Computed values

orthorhombic Sr₅Zn₆ (Cmmm) | r2SCAN+SOC | density of electronic states g(E) within roughly 0.4 eV on either side of the Fermi level 0.800 states/eV per atom
monoclinic Sr₂AgAl (P2₁/m) | PBEsol (remark: without LO-TO splitting) | highest-frequency Γ mode without LO–TO splitting 242 1/cm
tetragonal IrPd₂Zn₅ (I4/mmm) | r2SCAN+SOC | density of electronic states g(E) within roughly 0.4 eV on either side of the Fermi level 0.281 states/eV per atom
tetragonal Ba₂Au₃Sn₄Ge (P-4m2), neutral V_Sn center (site 2 of 3), 30-atom cell, from the pure elements | HSE06 (remark: doubtful: it includes the strain energy of another functional's geometry) | formation enthalpy 0.9 eV
trigonal Li₂BaCaP₂ (P-3m1), (11-20) surface, 4.4 Å film | r2SCAN+SOC | electron affinity χ 2.1 eV
A15 Nb₃Te, N_Te center, 1 in 8 | HSE06 | substitution energy 3.3 eV
monoclinic UB₂O₆ (C2/c), 2D sheet, 2 layers | HSE12s | electron affinity χ 4.2 eV
BaMgO2 (P4/nmm), (100) surface, 7.8 Å film | r2SCAN+D4 | electron affinity χ 0.9 eV
tetragonal TaNb₈ (I4/mmm) | HSE12 | density of electronic states g(E) within roughly 0.4 eV on either side of the Fermi level 1.095 states/eV per atom
monoclinic Ga₃PAsSb (P2₁), Sn_Sb center, 1 in 8 | PBEsol (remark: doubtful) | substitution energy 0.6 eV
tetragonal Ta₄V₄Fe₃Co (P4/nbm) | MACE-MPA-0 (machine-learned potential) | Hill-averaged shear modulus G_H 57.81 GPa | polycrystalline Young's modulus (Hill) 155.7 GPa | C11 263.4 GPa | C12 153.6 GPa | C13 114.1 GPa | C33 242.9 GPa
MgTiCu4 (F-43m), neutral Mg vacancy, 24-atom cell | PBEsol | density of electronic states g(E) within roughly 0.4 eV on either side of the Fermi level 0.721 states/eV per atom